First-principles data

Formula; Symmetry; Functional; Volume [Å³ per atom]
tetragonal ScTa2Fe3; P4/mmm; r2SCAN+rVV10; 14
CdSiP2; I-42d; PET-OMAD-S (machine-learned potential); 21